Simulation summary

Q: What does DFT-LDA give for a freestanding sheet of NiMg₂Br₆ in C2/m (1-layer)?
A: The electron affinity χ is 5.91 eV.

Q: What does vdW-DF-cx give for InNb₃ in P4/mmm?
A: The near-Fermi-level density of states (DOS, window half-width ≈ 0.4 eV) is 0.679 states/eV per atom.